hydrogen-passivated silicon (001) 2×1 surface at +3.0% strain parallel to the surface, reaction H(g) + H* → H2(g) (abstraction by a radical) at a surface Si atom, 2.51 nm² surface cell by r2SCAN+rVV10 => ΔZPE of reaction (separated reactants → separated products) 0.06 eV